When RbB2F7 [Pc] is calculated with r2SCAN, of the electrons alone, at long wavelengths, the optical anisotropy Δn is 0.014 and the refr. index is 1.338. When KTlTe2 [P-6m2] is calculated with r2SCAN, of the electrons alone, at long wavelengths, the optical anisotropy Δn is 0.547 and the refr. index is 2.510. When GeSe [Cmcm] is calculated with r2SCAN, of the electrons alone, at long wavelengths, the optical anisotropy Δn is 2.797 and the refr. index is 5.170. In experiments on GeSe (Pnma), the refractive index is 4.25 (at 589 nm). When CdCl2 [R-3m] is calculated with r2SCAN, of the electrons alone, the optical anisotropy Δn is 0.146 and the refr. index is 1.810. As measured, CdCl2 (R-3m) has a refractive index of 1.714 (at 589 nm, least principal value). When Hg2SiTe4 [I-4] is calculated with r2SCAN, of the electrons alone, at long wavelengths, the optical anisotropy Δn is 0.146 and the refr. index is 3.373. We ran r2SCAN, of the electrons alone on PbIF [Pnma] and found that its optical anisotropy Δn is 0.097 and its refr. index is 2.346. When KPb2SbTe4 [R3m] is calculated with r2SCAN, of the electrons alone, the optical anisotropy Δn is 1.308 and the refr. index is 3.917. We ran HSE06, of the electrons alone, at long wavelengths on NaMgAs [P4/nmm] and found that its optical anisotropy Δn is 0.268 and its refr. index is 2.610. We ran r2SCAN, of the electrons alone, at long wavelengths on NaSnBr3 [R3c] and found that its optical anisotropy Δn is 0.000 and its refr. index is 2.032. We ran r2SCAN, of the electrons alone, at long wavelengths on beta-GaO(OH) [Pmn21] and found that its optical anisotropy Δn is 0.017 and its refr. index is 1.908. As measured, GaO(OH) (Pnma) has a refractive index of 1.827 (at 589 nm). When GaAlCl4 [P4/n] is calculated with r2SCAN, of the electrons alone, at long wavelengths, the optical anisotropy Δn is 0.145 and the refr. index is 1.742. When Rb2PdI2Br4 [I4/mmm] is calculated with r2SCAN, of the electrons alone, at long wavelengths, the optical anisotropy Δn is 2.254 and the refr. index is 3.157. We ran r2SCAN, of the electrons alone on Tl3HgBr5 [P4/mmm] and found that its optical anisotropy Δn is 0.075 and its refr. index is 2.368. When KAlO2 [Ima2] is calculated with r2SCAN, of the electrons alone, at long wavelengths, the optical anisotropy Δn is 0.006 and the refr. index is 1.610. As measured, KAlO2 (cubic, Fd-3m) has a refractive index of 1.603 (single crystal, at 589 nm). We ran HSE06, of the electrons alone, at long wavelengths on otavite (CdCO3) and found that its optical anisotropy Δn is 0.198 and its refr. index is 1.723. When it is measured, the refractive index is 1.607 (calcite type, at 589 nm, along c). When HfGeTe4 [Cmc21] is calculated with r2SCAN, of the electrons alone, at long wavelengths, the optical anisotropy Δn is 0.814 and the refr. index is 3.647.